compound & case & functional & remark & result \\
\hline
bare alpha-Al$_{2}$O$_{3}$ (0001) & surface Al atom (bonded to 3 O, and to O of the adsorbate; 0.5 Å above the adsorbate-free surface's top heavy atom) beside intact adsorbed HCHO, θ = 0.73 nm⁻² & PBEsol ΔSCF on r2SCAN+rVV10 geometries & its calibration, in a metal, may not carry over & Al 2p3/2 BE (vs. E$_{vac}$ of the adsorbate-free surface, one-point calibration to experiment) 78.39 eV \\
AlN(10$\bar{1}$0) surface with every topmost Al capped by one NH$_{2}$ and every topmost N by one H & Al atom (in C3H10AlN2O; bonded to O and N, and to 3 N of the surface) of the adsorbed product of the step N-AlMe(OiPr)* + N2H4 → N-Al(OiPr)(NHNH2)* + CH4 (earlier: AlMe2(OiPr) monomer binds at N-H and loses Me as CH4), θ = 1.08 nm⁻² & HSE06 ΔSCF on r2SCAN+rVV10 geometries & its lab check passed, but had no case like this; its calibration, in a metal, may not carry over; the product may have lower forms & Al 2p3/2 BE (vs. E$_{vac}$ of the adsorbate-free surface, one-point calibration to experiment) 77.61 eV \\
clean (111) surface of aluminum & surface Al atom (bonded to 7 Al, and to Cl of the adsorbate; 0.3 Å above the adsorbate-free surface's top heavy atom) beside intact adsorbed WCl5, θ = 0.91 nm⁻² & RPBE ΔSCF on r2SCAN+rVV10 geometries & its lab check passed, but had no case like this; may be in another magnetic state & Al 2p3/2 BE (vs. E$_{F}$, one-point calibration to experiment) 72.95 eV; Al 2p3/2 relative binding energy (substrate line set to zero) 0.30 eV \\